AlKO₆Ru₂ in Imm2 (+1% biaxial (001) strain at constant perpendicular cell length) was studied in DFT (LDA) (remark: doubtful: the average over energy may be far from the value at the Fermi level itself, and can even change the other way), where its density of states within about 0.2 eV of the Fermi level equals 0.666 states/eV per atom. Hg₂Se₂SnTe in P3m1 (1.5 GPa) was studied in vdW-DF2, where its density of states within about 0.2 eV of the Fermi level equals 0.228 states/eV per atom.